Computed values

Formula & Space group & Theory & Result \\
\hline
TiV$_2$Ru & #71 & r²SCAN & unscreened Drude plasma energy 5.28 eV; lowest principal unscreened plasma frequency 4.35 eV; lowest bulk plasmon energy 10.49 eV; solar absorptance of an opaque sample 39 %; visible light transmittance of a 10 nm film 12 %; hyperbolic window width 0.00 eV \\
MgAg$_5$Ga$_2$ & #139 & r²SCAN & calculated E$_g$ 0.00 eV \\
RbAgHCl3 & C2/m & r²SCAN+rVV10 shifted to the HSE06 gap & refractive index for 589 nm light polarised at an angle of 6° to the a-axis 1.72; RI at 589 nm (along b) 1.73; refractive index (589 nm, nearly ⊥ ab plane) 1.79 \\
Y$_2$PI$_2$ & #164 & r²SCAN+rVV10 & nearest-neighbour bond length d(Y–P) 2.79 Å; nearest-neighbour bond length d(Y–I) 3.12 Å \\
Mg$_3$TiPt$_2$ & #227 & r²SCAN & 450 nm reflectance 57 %; 550 nm reflectance 61 %; 633 nm reflectance 60 %; 650 nm reflectance 60 % \\
LiAgPtF$_6$ & #163 & r²SCAN + SOC & spin-orbit-induced spin splitting in the valence band 0.00 meV; k-linear spin-splitting coefficient of the valence band 0.00 eV Å; spin-orbit-induced spin splitting in the conduction band 0.00 meV; conduction-band spin-splitting constant α 0.00 eV Å \\
Ti$_3$Mo$_3$Ga$_2$ & #25 & r²SCAN & electron occupation of the 3d subshell per titanium atom 2.9; mean energy of the filled titanium 3d states measured from the Fermi level -1.49 eV; electron occupation of the 4d subshell per molybdenum atom 5.4; mean energy of the filled molybdenum 4d states measured from the Fermi level -2.11 eV; electron occupation of the 4s subshell per gallium atom 1.1; mean energy of the filled gallium 4s states measured from the Fermi level -7.19 eV \\
Li$_2$CuHfO$_4$ & #119 & r²SCAN & energy separation to the next valence band of the same spin 0.43 eV \\